DFT results

At the DFT (r2SCAN) level, Mg2Pd8In (C2/m) shows an average interband ε₂ between 800 and 2500 nm of 40. At the DFT (r2SCAN) level, Zr4InN2 (#63) shows an average interband ε₂ between 800 and 2500 nm of 33. At the DFT (r2SCAN) level, SmIrIn (P-62m) shows an average interband ε₂ between 800 and 2500 nm of 43. According to DFT (r2SCAN), LaPt3As (#107) has an average interband ε₂ between 800 and 2500 nm of 34. According to DFT (r2SCAN), ScZrPt6 (P4/mmm) has an average interband ε₂ between 800 and 2500 nm of 18. At the DFT (r2SCAN) level, Hf2AlBi3 (#115) shows an average interband ε₂ between 800 and 2500 nm of 23. According to DFT (r2SCAN), Pd12Zn3As (P4/mmm) has an average interband ε₂ between 800 and 2500 nm of 48. According to DFT (r2SCAN), La2Rh3ZnSb4 (#115) has an average interband ε₂ between 800 and 2500 nm of 23. According to DFT (r2SCAN), TaFeP (Pnma) has an average interband ε₂ between 800 and 2500 nm of 30. At the DFT (r2SCAN) level, Pd15P2 (#148) shows an average interband ε₂ between 800 and 2500 nm of 47. According to DFT (r2SCAN), Co5PdPt2 (I4/mmm) has an average interband ε₂ between 800 and 2500 nm of 41. According to DFT (r2SCAN), TaNiRh (#194) has an average interband ε₂ between 800 and 2500 nm of 45. According to DFT (r2SCAN), TaPd4Au4 (#139) has an average interband ε₂ between 800 and 2500 nm of 41. At the DFT (r2SCAN) level, BaSr3In3 (#166) shows an average interband ε₂ between 800 and 2500 nm of 26. At the DFT (r2SCAN) level, TaPtCu (#187) shows an average interband ε₂ between 800 and 2500 nm of 21. At the DFT (r2SCAN) level, MgZrRh2 (#123) shows an average interband ε₂ between 800 and 2500 nm of 42. At the DFT (r2SCAN) level, Li2Nd2Ge3 (Cmcm) shows an average interband ε₂ between 800 and 2500 nm of 21. At the DFT (r2SCAN) level, YIrSn (#62) shows an average interband ε₂ between 800 and 2500 nm of 33. At the DFT (r2SCAN) level, AgAu4In (Cmmm) shows an average interband ε₂ between 800 and 2500 nm of 23. According to r2SCAN+rVV10, BaSr2Zn2Ge2 (#166) has an average interband ε₂ between 800 and 2500 nm of 13. At the r2SCAN+rVV10 level, YMgSb (#139) shows an average interband ε₂ between 800 and 2500 nm of 17. According to DFT (r2SCAN), Rh2Pt (#71) has an average interband ε₂ between 800 and 2500 nm of 60. According to DFT (r2SCAN), Nb2Ni3Zn (#69) has an average interband ε₂ between 800 and 2500 nm of 37. According to r2SCAN+rVV10, SnTe5 (#12) has an average interband ε₂ between 800 and 2500 nm of 18.